Computed values

wurtzite AlN [P63mc], Co on Al's site, charge -1, spin 3/2, about C3v symmetry, nucleus: Al with 4 N at 1.84 to 1.91 Å, 3.11 Å from the atom with the most spin, mean of 6 alike by HSE06 (remark: the isotropic part lacks core polarization) => isotropic ²⁷Al hyperfine coupling a 1.10 MHz, axial ²⁷Al hyperfine coupling b (A∥ = a + 2b) 0.56 MHz